Simulation summary

crystal  case  theory  remark  O 1s core-level binding energy (CLBE, from the surface's pre-adsorption vacuum level, aligned to one measured peak) [eV]  oxygen 1s core-electron binding energy shift (ΔCEBE) from the same level in the substrate [eV]
α-cristobalite SiO2(101) with 4.9 single silanols per nm²  O atom (in C6H20HfN3O3Zr; bonded to H, Hf and Zr) of the adsorbed product of the step Hf-O-H* + Zr(NMe2)4 → Hf-O-Zr(NMe2)3* + HNMe2 (earlier: HfCl4 binds at O-H and loses Cl as HCl, then H2O replaces the grafted group's Cl with OH, releasing HCl (three times)), coverage 0.61 per nm²  PBEsol ΔSCF on r2SCAN+rVV10 geometries  its lab check passed, but had no case like this; the product may have lower forms  537.70  -0.24
hydroxylated m-HfO₂(1̄11) with terminal and bridging OH coverages of 2.3 and 2.3 nm⁻²  O atom (bonded to N, and to Hf of the surface) of intact adsorbed N2O, coverage 0.76 per nm²  HSE06 ΔSCF on r2SCAN+rVV10 geometries  its lab check passed, but had no case like this; less sure, as electrons probably drifted into a level that the hole pulls down  540.71  5.52